Calculated properties

r²SCAN molecular dynamics predicts that a struck W lattice atom in WSe2 (2H polytype, bonded to 6 Se, 150-atom cell at 0 K, at r2SCAN+rVV10's lattice, kicked about 3° off [-1010], 38° from pointing at a bonded neighbour, on a line that passes 1.6 Å from the W atom 2.9 Å ahead, one trajectory after a recoil of 42.8 eV) has a PKA displacement at t = 9.85 fs of 0.65 angstrom, a PKA displacement at t = 13.49 fs of 0.87 angstrom, a PKA displacement at t = 19.48 fs of 1.20 angstrom, a PKA displacement at t = 29.39 fs of 1.63 angstrom, a PKA displacement at t = 41.64 fs of 2.00 angstrom and a PKA displacement at t = 62.99 fs of 2.40 angstrom.
r²SCAN molecular dynamics predicts that a struck O lattice atom in ZnGaInO4 (layered, Ga/Zn-ordered structure, axes b < a < c, bonded to 3 In and 1 Zn, 182-atom cell at 0 K, kicked along [-0.12 -1 0.98], 48° from pointing at a bonded neighbour, on a line that passes 0.6 Å from the Ga atom 4.5 Å ahead, one trajectory after a recoil of 15.7 eV) (remark: may be off, as a trajectory didn't conserve energy well) has a PKA displacement at t = 2.45 fs of 0.33 angstrom, a PKA displacement at t = 4.09 fs of 0.55 angstrom, a PKA displacement at t = 5.76 fs of 0.76 angstrom, a PKA displacement at t = 8.39 fs of 1.05 angstrom, a PKA displacement at t = 12.41 fs of 1.43 angstrom and a PKA displacement at t = 18.44 fs of 1.90 angstrom.
r²SCAN molecular dynamics predicts that a struck Te lattice atom in Sb2Te3 (tetradymite structure, bonded to 3 Sb, 140-atom cell at 0 K, at r2SCAN+rVV10's lattice, kicked along [-1 0.34 0.66 -0.45], 100° from pointing at a bonded neighbour, on a line that passes 1.7 Å from the Te atom 3.5 Å ahead, one trajectory after a recoil of 17.2 eV) has a PKA displacement at t = 881.63 fs of 2.22 angstrom.